Crystal & Space group & Case & Functional & Remark & Result & lab value \\
\hline
LiZn2GaO4 & I-42m & temperature: 300, grain: 20 & Boltzmann equation in r²SCAN & - & κ_l,avg (300 K, phonon BTE, r2SCAN) 24.35 W m-1 K-1; smallest principal value of the lattice thermal conductivity tensor at 300 K from the Boltzmann transport equation with r²SCAN 22.24 W m-1 K-1; lattice thermal conductivity anisotropy ratio κ_max/κ_min at 300 K (BTE, r2SCAN) 1.28; average relative linewidth ⟨Γ/ω⟩ at 300 K from the r2SCAN phonon Boltzmann equation 1.06 %; fractional contribution of intermode tunnelling to κ_ph at T = 300 K from the phonon Boltzmann equation in r2SCAN 0.69 %; r²SCAN κ_l,avg at T = 300 K and grain size d = 20 nm 5.6 W m-1 K-1 & - \\
ReTeS & No. 216 & temperature: 300 & Boltzmann equation in r²SCAN+rVV10 & - & κ_l,avg (300 K, phonon BTE, r2SCAN) 13.09 W m-1 K-1; smallest principal value of the lattice thermal conductivity tensor at 300 K from the Boltzmann transport equation with r²SCAN 13.09 W m-1 K-1; lattice thermal conductivity anisotropy ratio κ_max/κ_min at 300 K (BTE, r2SCAN) 1.00; average relative linewidth ⟨Γ/ω⟩ at 300 K from the r2SCAN phonon Boltzmann equation 0.30 %; fractional contribution of intermode tunnelling to κ_ph at T = 300 K from the phonon Boltzmann equation in r2SCAN 1.00 % & - \\
ZnBiSb & No. 92 & temperature: 300 & Boltzmann equation in r²SCAN & - & κ_l,avg (300 K, phonon BTE, r2SCAN) 3.73 W m-1 K-1; smallest principal value of the lattice thermal conductivity tensor at 300 K from the Boltzmann transport equation with r²SCAN 3.11 W m-1 K-1; lattice thermal conductivity anisotropy ratio κ_max/κ_min at 300 K (BTE, r2SCAN) 1.30; average relative linewidth ⟨Γ/ω⟩ at 300 K from the r2SCAN phonon Boltzmann equation 1.22 %; fractional contribution of intermode tunnelling to κ_ph at T = 300 K from the phonon Boltzmann equation in r2SCAN 2.22 % & - \\
AuAlGeTe4 & I-4 & temperature: 300 & Boltzmann equation in r²SCAN+rVV10 & - & κ_l,avg (300 K, phonon BTE, r2SCAN) 1.33 W m-1 K-1; smallest principal value of the lattice thermal conductivity tensor at 300 K from the Boltzmann transport equation with r²SCAN 1.25 W m-1 K-1; lattice thermal conductivity anisotropy ratio κ_max/κ_min at 300 K (BTE, r2SCAN) 1.10; average relative linewidth ⟨Γ/ω⟩ at 300 K from the r2SCAN phonon Boltzmann equation 2.17 %; fractional contribution of intermode tunnelling to κ_ph at T = 300 K from the phonon Boltzmann equation in r2SCAN 3.92 % & - \\
MnCN2 (manganese(II) carbodiimide) & No. 166 & temperature: 300 & Boltzmann equation in r²SCAN & without scattering by spins & κ_l,avg (300 K, phonon BTE, r2SCAN) 10.02 W m-1 K-1; κ_lat along the lowest-conductivity axis (T = 300 K, r²SCAN) 8.80 W m-1 K-1; lattice thermal conductivity anisotropy ratio κ_max/κ_min at 300 K (BTE, r2SCAN) 1.42 & - \\
Si3N4 (trisilicon tetranitride) & No. 10 & temperature: 300 & Boltzmann equation in r²SCAN & - & κ_l,avg (300 K, phonon BTE, r2SCAN) 171.20 W m-1 K-1; κ_lat along the lowest-conductivity axis (T = 300 K, r²SCAN) 99.9 W m-1 K-1; κ_L,max/κ_L,min (r2SCAN, 300 K) 2.7; average frequency-normalised phonon broadening at 300 K at the r2SCAN level 0.2 %; fractional contribution of intermode tunnelling to κ_ph at T = 300 K from the phonon Boltzmann equation in r2SCAN 0.09 % & Si3N4 (phase not stated): thermal conductivity 0.19 W/(cm K) (300 K) \\
K3InP2 & Ibam & temperature: 300 & Boltzmann equation in r²SCAN+rVV10 & - & κ_l,avg (300 K, phonon BTE, r2SCAN) 1.16 W m-1 K-1; smallest principal value of the lattice thermal conductivity tensor at 300 K from the Boltzmann transport equation with r²SCAN 1.04 W m-1 K-1; lattice thermal conductivity anisotropy ratio κ_max/κ_min at 300 K (BTE, r2SCAN) 1.26; mode-averaged phonon linewidth normalized by frequency at 300 K in r2SCAN with van der Waals corrections 3.8 %; coherence fraction κ_C/(κ_P + κ_C) at 300 K in vdW-corrected r2SCAN 13 % & - \\
RhSnSbO6 & P42nm & temperature: 300 & Boltzmann equation in r²SCAN & - & κ_l,avg (300 K, phonon BTE, r2SCAN) 34.45 W m-1 K-1; κ_lat along the lowest-conductivity axis (T = 300 K, r²SCAN) 29.9 W m-1 K-1; lattice thermal conductivity anisotropy ratio κ_max/κ_min at 300 K (BTE, r2SCAN) 1.46; average relative linewidth ⟨Γ/ω⟩ at 300 K from the r2SCAN phonon Boltzmann equation 0.55 %; fractional contribution of intermode tunnelling to κ_ph at T = 300 K from the phonon Boltzmann equation in r2SCAN 1.02 % & - \\